First-principles data

Within DFT-r2SCAN, Pd2GaVO4 (space group R-3m) is found to have a formation energy of -1.62 eV/atom.
Within DFT-r2SCAN, the (110) surface of YNiSi2 (space group Cmcm) (no spin) is found to have a work function of 3.25 eV.
Within r2SCAN+rVV10, the (100) surface plane of ordered Hg0.25Zn0.75Se (space group Pmn2_1) is found to have a surface energy of 0.43 J/m2.
Within DFT-r2SCAN, SnLu3Se2 (space group Immm) is found to have a calculated band gap of 0.00 eV.
SbBO6Te (space group P-1) was studied in the static χ⁽²⁾, static, by perturbation theory, where its largest static d for like polarisations equals 0.00 pm/V and its powder-averaged static d equals 0.00 pm/V.
Within DFT-r2SCAN, Ni2HfCaSb2 (space group I-42d) is found to have a bulk modulus of 98 GPa.
Within r2SCAN+rVV10, SnCa4Te5 (space group R-3m) is found to have a formation energy of -1.58 eV/atom.
Pb2TiPoO6 (space group R3m) was studied in DFT-HSE06, where its volume equals 15.1 Å³/atom.
Within DFT-r2SCAN, the (10-12) surface plane of InYN2 (space group P3m1) (remark: may be polar) is found to have a surface energy of 1.82 J/m2.
Within PBE0, SrClF5 (space group P-1) (remark: without LO-TO splitting) is found to have a highest zone-center phonon frequency of 733 cm-1.
AlCdSiAs3 (space group Cc) was studied in HSEsol, where its volume equals 23.1 Å³/atom.
Within Boltzmann equation in the hybrid HSE06, AlZnON (space group Pca2_1) is found to have a share of the lattice thermal conductivity that is tunnelling between modes at 300 K by the Boltzmann equation in HSE06 of 0.79 %, a ratio of the best direction's lattice thermal conductivity to the worst's at 300 K by the Boltzmann equation in HSE06 of 1.31, a lattice thermal conductivity in its worst direction at 300 K by the Boltzmann equation in HSE06 of 24.74 W/(m K), a mean width of the phonons, as a share of their frequency, at 300 K by the Boltzmann equation in HSE06 of 0.82 %, a mean lattice thermal conductivity at 300 K by the Boltzmann equation in HSE06 of 28.61 W/(m K) and a mean lattice thermal conductivity in HSE06 at 300 K in grains of 20 nm of 5.2 W/(m K).
Within DFT-r2SCAN, Mg3Ba2F10 (space group C2/m) (temperature: 300) is found to have a lattice thermal conductivity along c at 300 K by the Boltzmann equation in r2SCAN of 1.44 W/(m K).
rhombohedral GeTe was studied in AMSET without the carriers' screening of phonons (r2SCAN's bands fitted to HSE06's, with spin-orbit coupling), where its Seebeck coefficient with 10¹⁹ holes per cm³ at 300 K by AMSET equals 249 μV/K and its rate at which polar phonons scatter holes in the pure crystal at 300 K equals 14.9 per ps.
Within DFT-HSE06, ZnBa2N2 (space group I4/mmm) is found to have a calculated band gap of 1.34 eV.
Within derived from HSE06, and from the Bethe-Salpeter equation (on r2SCAN's bands, from G0W0's gap), with any spin-orbit correction, Al2GaCa3KGe3O14 (space group P1) is found to have a photon energy of the first bright exciton, with its try's spin-orbit shift of 5.86 eV.